gaseous CF3O⁺ (triplet, much stretched, cation of: trifluoromethoxy radical) was studied in ωB97X-D3(BJ) (remark: DFT may falsely share the charge between the ion's pieces), where its d_min(C–F) equals 1.252 Å and its carbon–oxygen distance equals 2.025 Å.